DFT results

hydroxylated monoclinic HfO2(-111), with 2.3 terminal OH and 2.3 bridging OH per nm², C atom (bonded to 3 H and C; one of 2 alike) of intact adsorbed Hf(MeCp)2Me(OMe), coverage 0.76 per nm² / HSE06 ΔSCF on r2SCAN+rVV10 geometries (remark: not checked against measurements) / core-level C 1s binding-energy shift (relative to C bonded to 3 H and C in gaseous Hf(MeCp)2Me(OMe)): -0.63 eV
gas-phase dissociative ionization e⁻ + Hf(tBu)(OMe)3 → Hf(tBu)(OMe)2⁺ + OCH3 + 2 e⁻ / ωB97M-V//ωB97X-D3(BJ) (remark: not checked against measurements) / thermochemical threshold energy at 0 K: 10.82 eV